Computed values

single N-for-O substitution in an amorphous oxide with cation composition In:Ga:Zn = 3:1:1, O site originally coordinated by three Zn (1.96, 2.06, 2.14 Å) and one In (2.08 Å), E_F at the CBM, relative to ½N2 and ½O2; DFT-HSE06 (remark: a learned potential made the glass; not checked against measurements, and a related check on crystals missed; a single hole may be bound too weakly; one site in one model); formation energy (charge 0) 4.30 eV
alpha-quartz SiO2, complex formed by arsenic substituting for silicon and boron substituting for silicon, charge +1, spin 1/2, about C1 symmetry, nucleus: As with 4 O at 1.66 to 1.68 Å, part of the defect, 3.92 Å from the atom with the most spin; DD-PBE0 on HSE06 geometries (remark: HSE06, which gave the structure, may spread the hole too far; the isotropic part lacks core polarization); isotropic ⁷⁵As hyperfine coupling a -7.55 MHz; axial ⁷⁵As hyperfine coupling b (A∥ = a + 2b) -0.10 MHz
transition state of the gas-phase protolysis Pt(MeCp)(CH3)3 + CH3OH → Pt(CH3O)(MeCp)(CH3)2 + CH4, via the spin-singlet route; ωB97X-D3(BJ); H-C distance (forming bond) 1.35 Å; H-C Mayer bond order (forming bond) 0.53
HNMe2 adsorbed on bare InP(110), non-dissociative adsorption, θ = 0.68 nm⁻²; rev-vdW-DF2//r2SCAN+rVV10 (remark: the same calculation in r2SCAN+rVV10 missed its lab check); adsorption energy (negative if bound) -1.28 eV
an O vacancy near the interface of Al2O3 on GaN(0001), 2.9 Å into the amorphous Al2O3 from interface 2, the N face, (000-1), of GaN against Al2O3, at a site bonded to 3 Al; DFT-HSE06 (remark: one site in one model; a metastable level; includes a wider rearrangement of the stack; a lower structure may be missing; this method missed its lab check; includes rebonding); mass-weighted displacement ΔQ between the charge states (+2/+1) 16.8 amu^½ Å
bare α-Al2O3(0001), C atom (in C5HF6O2; bonded to 3 F and C; one of 2 alike) of reacted hexafluoroacetylacetone (enol) (split into C5HF6O2 (on Al) and H (on O)), coverage 0.73 per nm²; r2SCAN ΔSCF on r2SCAN+rVV10 geometries (remark: its lab check passed, but had no case like this; other products may be lower; less sure, as electrons probably drifted into a level that the hole pulls down); core-level C 1s binding energy (from the vacuum level of the adsorbate-free surface, calibrated to one measured line) 298.05 eV
H-terminated AlN(0001), reaction Mg(C5H5)2(g) + H* → MgC5H5* + C5H6(g) (exchange with a surface group; the molecule's C atom bonds to the surface group's H atom, and the rest of the molecule stays on the surface) at a surface Al atom, three-quarters of the surface atoms H-terminated, A = 1.00 nm² per cell; r2SCAN+rVV10 (remark: not checked against measurements); adsorption energy before reaction (negative if bound) -1.69 eV
gas-phase reaction MoOF4 + B(OH)(OSiH3)2 → MoO(OB(OSiH3)2)F3 + HF, second reactant: a molecular model of boron's hydroxyl; surface modeled: silica; transition-state theory with Eckart tunneling on ωB97M-V//ωB97X-D3(BJ) (remark: not checked against measurements); log10 of the reaction probability per collision (100 °C, high-pressure limit) -9.2; log10 of the reaction probability per collision (200 °C, high-pressure limit) -8.5; log10 of the reaction probability per collision (300 °C, high-pressure limit) -8.0; log10 of the reaction probability per collision (400 °C, high-pressure limit) -7.6
monoclinic ZrO2 [P21/c, monoclinic], complex formed by aluminum substituting for zirconium and carbon substituting for oxygen, charge +3, at a 3-fold site of O, C1 symmetry, atom: the defect's C, with 2 O and 1 Al as neighbours; DFT-r2SCAN; single-atom (Einstein) wavenumber (stiffest axis, with all other atoms held) 1204 cm-1; single-atom (Einstein) wavenumber (middle axis, with all other atoms held) 1081 cm-1; single-atom (Einstein) wavenumber (softest axis, with all other atoms held) 523 cm-1
N-for-O substitution in amorphous In-Zn oxide with 1 In to every 3 Zn, O site, d(O–Zn) = 1.92, 2.15 Å and d(O–In) = 2.17, 2.43 Å in the pristine structure; DFT-HSE06 (remark: a learned potential made the glass; not checked against measurements, and a related check on crystals missed; the RPA puts such levels lower in energy; one site in one model; includes a lasting rearrangement of the glass); transition level below conduction band (+1/-1) 0.76 eV
an isolated pair of neutral Ca and Re atoms, lowest electronic state found, spin-unrestricted; scalar-relativistic r2SCAN; net number of unpaired spins (0.7 Å apart) 1; net number of unpaired spins (0.8 Å apart) 1; net number of unpaired spins (0.9 Å apart) 1; net number of unpaired spins (1 Å apart) 1; net number of unpaired spins (1.1 Å apart) 1; net number of unpaired spins (1.2 Å apart) 1
extra Bi atom in OSG (SiCOH) in which one quarter of the bridges are CH2, in the -1 charge state, mean over the most stable site of each cell; DFT-r2SCAN (remark: the glass is a bond-switching model); Bader charge of Bi 0.12 e; net spin moment 0 μB
InGaZnO4 in a low-density amorphous state at 5.53 g/cm³, O atom (bonded to 4 In; 3.42 Å from the defect) at an O vacancy holding two H (charge +2; as one H on metal and a hydroxyl; the missing O was bonded to 2 In and 2 Zn; nearest metals In at 1.9 Å, In at 2.1 Å, Zn at 2.4 Å, Zn at 3.1 Å and Ga at 3.6 Å); LAK on r2SCAN geometries (remark: such values missed their lab check; a learned potential made the glass); quadrupole coupling C_Q of ¹⁷O 1.68 MHz
Al [Fm-3m, cubic], hydrogen interstitial migration, highest saddle point along the three-dimensional migration path, H with 3 Al in its first coordination shell; DFT-r2SCAN; Bader charge of H -1.14 e; Bader volume of H 7.8 Å³
hydroxylated m-HfO2(-111) slab with 2.3 singly coordinated and 2.3 bridge-bonded OH groups per nm² of surface, surface Hf atom (bonded to 6 O, and to N of the adsorbate; 1.7 Å below the adsorbate-free surface's top heavy atom; one of 2 alike) beside the adsorbed product of the step O-H* + Hf(NEt2)4 → O-Hf(NEt2)3* + HNEt2, surface concentration Γ = 0.76 nm⁻²; PBEsol ΔSCF on r2SCAN+rVV10 geometries (remark: its lab check passed, but had no case like this; the product may have lower forms; less sure for a transition metal in a compound); core-level Hf 4f7/2 binding-energy shift (relative to the substrate's own line) 0.00 eV
S/Cu(111) (single adatom); transition-state theory on RPBE with r2SCAN+rVV10's prefactor (remark: the same calculation in r2SCAN+rVV10 missed its lab check on barriers); rate per path of hopping in the easiest direction (25 °C) 5.5e+09 s⁻¹; rate per path of hopping in the easiest direction (100 °C) 2.1e+10 s⁻¹; rate per path of hopping in the easiest direction (250 °C) 9.8e+10 s⁻¹
HfO2:Al (Pca2₁, 6.25% cation-site substitution, 1.56% of O sites vacant for charge balance), (111)-oriented film at -2% biaxial strain, single Hf30Al2O63 special quasirandom structure; DFT (LDA) (remark: not checked against measurements; the polar phase is strongly distorted); mean static permittivity (at fixed strain) 32.4; static permittivity normal to the film (at fixed strain) 25.6; mean optical permittivity 5.03; static permittivity along the long axis a (at fixed strain) 20.4; static permittivity along b (at fixed strain) 37.5; static permittivity along the polar axis c (at fixed strain) 39.3
Si, complex formed by gallium on a lattice site and a carbon interstitial defect, charge 0, spin 1/2, about C2v symmetry, nucleus: Si with 4 Si at 2.35 to 2.36 Å, 8.95 Å from the atom with the most spin, mean of 4 alike; r2SCAN on HSE06 geometries; net spin on the atom (in its Voronoi cell) 0.003 electrons
c-BN, boron vacancy, global-minimum configuration found for each charge state; DD-r2SCAN (remark: not checked against measurements); relaxation volume (charge 0) 1.3 Å³; slope of the formation energy with tensile biaxial strain in the (001) plane (charge 0) -52 meV/%; slope of the formation energy with tensile strain under uniaxial stress along [110] (charge 0) -26 meV/%
a shorted capacitor of tetragonal (P4mm) PbTiO3 (001) between Cr(001) electrodes, 17 cation planes thick, ending in TiO2, bcc Cr strained to fit the film, abrupt single-domain model; spin-polarized r2SCAN+rVV10 on geometries relaxed without spin (remark: the same calculation in HSE06 missed its lab check; carriers spilled into the film in r2SCAN+rVV10, so barriers and fields reflect a pinned band edge, not the interface); electron barrier (interface that the polarization points away from) 0.24 eV; electron barrier (interface that the polarization points toward) -0.28 eV; hole barrier (interface that the polarization points away from) 1.76 eV; hole barrier (interface that the polarization points toward) 2.28 eV
[RuF(OH)2(H2O)3] dissolved in water, octahedral, spin multiplicity 2; B3LYP-D4/C-PCM with 12 explicit outer waters; mean bond length from Ru to F 2.077 Å; mean bond length from Ru to hydroxide 1.979 Å; mean bond length from Ru to water 2.115 Å; number of hydrogen bonds donated to the outer waters 8; number of hydrogen bonds accepted from the outer waters 5
gas-phase reaction NbOI3 → NbOI2 + I; CCSD(T)//PBE0-D3(BJ) (remark: not checked against measurements); bond dissociation enthalpy at 298 K 293.3 kJ/mol
regular Si-Si bond with added 2 H near the interface of SiO2 on Si(001) (model 2), in the silicon, 1.9 Å away from interface 1; DFT-r2SCAN (remark: one site in one model; not checked against measurements); binding energy (positive if bound) relative to 2 free H atoms (charge +2 before and after) 4.67 eV; binding energy (positive if bound) relative to 2 free H atoms (charge +1 before and after) 4.45 eV
Mo(C6H6)2 adsorbed on Mo/N-terminated β-Mo2N(001); detailed balance with unit sticking on r2SCAN+rVV10//rev-vdW-DF2 (remark: the same calculation in rev-vdW-DF2 missed its lab check on binding energies); log10 of the desorption rate constant in s⁻¹ (200 °C) -3.6; log10 of the desorption rate constant in s⁻¹ (300 °C) 0.0; log10 of the desorption rate constant in s⁻¹ (400 °C) 2.5
gas-phase dissociative electron attachment e⁻ + MoCl5(NHMe) → MoCl5⁻ + NHMe; PBE0-D3(BJ)//ωB97X-D3(BJ) (remark: not checked against measurements); thermochemical threshold energy at 0 K -2.70 eV
orthorhombic YF3, germanium substituting for yttrium; DD-RSH-CAM (remark: the carriers may be the host's own; a charge may not be stable; this method missed its lab check); lowest stable charge -3 e
electron-impact ion-pair formation from gas-phase ZnHCl giving ZnH⁺ and Cl⁻; ωB97M-V//ωB97X-D3(BJ) (remark: not checked against measurements); thermochemical threshold energy at 0 K 8.88 eV
gas-phase conversion of WOCl4 to WO(SiH3)Cl3 via silylation by Si2H6 with release of SiH3Cl; PBE0-D3(BJ)//ωB97X-D3(BJ) (remark: not checked against measurements); reaction enthalpy at 298 K -16.3 kJ/mol
amorphous In-Ga-Zn oxide (In:Ga:Zn = 2:1:1), H atom (neighbours Zn at 1.61 Å (which has 3 O), Zn at 1.73 Å (3 O); nearest O at 2.55 and 2.75 Å) at interstitial H (charge -1; as H on metal; nearest metals Zn at 1.6 Å, Zn at 1.7 Å, In at 2.6 Å, Ga at 2.9 Å and Zn at 3.2 Å); DFT-r2SCAN (remark: such values missed their lab check, which had only other elements; a learned potential made the glass; usually not the lowest form at this charge; includes a lasting rearrangement of the glass); quadrupole coupling C_Q of ²H 0.058 MHz; field-gradient asymmetry η 0.66
electron-impact dissociative attachment of RuH2F gas forming RuH2 and F⁻; B2GP-PLYP-D3(BJ)//ωB97X-D3(BJ) (remark: not checked against measurements; a species has a lower, rearranged form); thermochemical threshold energy at 0 K 0.75 eV
amorphous In-Ga-Zn oxide (In:Ga:Zn = 4:1:1), O atom (bonded to 1 In, 1 Ga and 2 Zn at 1.84 to 2.31 Å), defect-free, quenched sample 1; HSE06 on r2SCAN geometries (remark: such values missed their lab check; a learned potential made the glass); quadrupole coupling C_Q of ¹⁷O 3.80 MHz
CHC adsorbate on Pt(111); rev-vdW-DF2 (remark: this method missed its lab check); formation energy (against CH4(g) and H2(g)) 2.92 eV